Computed values

PET-OMat-S (machine-learned potential) run on hafnium tin nitride (HfSn5N8) [R-3m] finished: formation energy = -0.12 eV/atom
LDA run on molybdenum zinc nitride (Mo2ZnN) [P6_3/mmc] finished: formation energy = -0.33 eV/atom
MACE-MPA-0 (machine-learned potential) run on barium aluminum oxide (BaAlO3) [Pm-3m] finished: formation energy = -2.66 eV/atom
MACE-MPA-0 (machine-learned potential) run on Ti-Pd-Co compound TiPd2Co [P4/mmm] finished: formation energy = -0.45 eV/atom
SevenNet-l3i5 (machine-learned potential) run on samarium hafnium silicide (SmHfSi) [I4/mmm] finished: formation energy = -0.58 eV/atom
PET-OMAD-S (machine-learned potential) run on As5 B6 Sb1 [Cm] finished: formation energy = 0.07 eV/atom
GGA-PBEsol run on zirconium cobalt germanide (ZrCoGe) [P6_3/mmc] finished: formation energy = -0.66 eV/atom
GGA-PBEsol run on ZrGe3 [Cmcm] finished: formation energy = -0.47 eV/atom